Simulation summary

r2SCAN+rVV10 run on shorted FeCAP made of (001)-oriented Pca21 Hf₀.₅Zr₀.₅O₂ and W(110) electrodes, 8 cation planes thick, ordered alloy, bcc W strained to fit the film, abrupt single-domain model, polarization counted from cubic fluorite, with Sc in place of all the outermost cations and 1/2 O removed for each outermost cation at its top interface, polarized away from the top interface, at the interface that the polarization points away from (remark: not checked against measurements; the film reconstructed here) finished: area-normalised count of contacts from film oxygen to electrode tungsten = 12.6 per nm², shortest contact distance between film O and electrode W atoms = 1.95 Å, mean contact distance d(O_film–W_electrode) = 2.12 Å, area-normalised count of contacts from film scandium to electrode tungsten = 24.0 per nm², shortest contact distance between film Sc and electrode W atoms = 3.04 Å, mean contact distance d(Sc_film–W_electrode) = 3.44 Å
r2SCAN+rVV10 run on shorted FeCAP made of (001)-oriented Pca21 HfO₂ and W(110) electrodes, 8 cation planes thick, bcc W strained to fit the film, abrupt single-domain model, polarization counted from cubic fluorite, with 1 O removed for each outermost cation at its top interface, polarized away from the top interface, at the interface that the polarization points toward (remark: not checked against measurements) finished: area-normalised count of contacts from film oxygen to electrode tungsten = 8.9 per nm², shortest contact distance between film O and electrode W atoms = 2.03 Å, mean contact distance d(O_film–W_electrode) = 2.11 Å, area-normalised count of contacts from film hafnium to electrode tungsten = 30.6 per nm², shortest contact distance between film Hf and electrode W atoms = 2.82 Å, mean contact distance d(Hf_film–W_electrode) = 3.27 Å